First-principles data

HSE06 predicts that a threefold-coordinated Si atom (O_3≡Si•) near the interface of SiO2 on polar 4H-SiC faces (4.6 Å into the amorphous SiO2 from interface 1, the Si face, (0001), of 4H-SiC against SiO2, total charge +1, reaction: Si-H + H on an anion → bare Si + H2) (remark: one path at one site in one model; the bonds that change differ from those named; this method missed its lab check) has an activation barrier in the forward direction of 1.21 eV, a reverse reaction barrier of 0.74 eV and a reaction energy of 0.46 eV.
HISS gives a regular Si-Si bond near the interface of nitrided SiO2 on Si(001) (1.2 Å into the Si from interface 1, total charge 0, reaction: Si-Si + NH3 → Si-NH2 + H-Si) (remark: one path at one site in one model; not checked against measurements) an activation barrier in the forward direction of 2.34 eV, a reverse reaction barrier of 1.62 eV and a reaction energy of 0.72 eV.